K2GaInO4 in P2/m / r2SCAN meta-GGA / formation energy per atom -1.83 eV/atom
RbRhO2 in No. 166 / SevenNet-0 (machine-learned potential) / formation energy per atom -0.97 eV/atom
gallium orthotantalate in No. 12 / DFT-LDA (remark: doubtful: it includes the strain energy of another functional's geometry) / formation energy per atom -2.77 eV/atom
TaGe in No. 109 / GGA-PBEsol / formation energy per atom -0.07 eV/atom
cubic ZrPt3 / rSCAN / formation energy per atom -1.09 eV/atom [measured: ZrPt3 (P63/mmc): formation enthalpy = -552 kJ/mol (298 K)]
HfSiC2 in No. 8 / GGA-PBEsol / formation energy per atom -0.06 eV/atom
Zr3PdAu5Al3 in No. 44 / AM05 (remark: doubtful: it includes the strain energy of another functional's geometry) / formation energy per atom -0.62 eV/atom
Zr2AuC in No. 166 / SOGGA / formation energy per atom -0.70 eV/atom
TaRuCu in No. 107 / HSE06 hybrid DFT (remark: doubtful: it includes the strain energy of another functional's geometry) / formation energy per atom -0.28 eV/atom
BaInGa3 in No. 119 / HSE06 hybrid DFT / formation energy per atom -0.46 eV/atom
ZrPb3O8 in C222 / SevenNet-l3i5 (machine-learned potential) / formation energy per atom -1.40 eV/atom
Co3PtSi8 in No. 221 / AM05 / formation energy per atom -0.59 eV/atom